DFT results

With r²SCAN+rVV10, we obtain for tetrakis(dimethylamido)hafnium adsorbed on a full inhibitor layer of 1-hexyne (bound by BuCCH + OH* → C6H9* + H2O; 5.0 per nm²) on a-HfO2 (6.7 OH/nm²) (1.19 nm² cell) (remark: not checked against measurements; one patch of a glass that a learned potential made) a molecular adsorption energy (negative if bound) of -0.79 eV.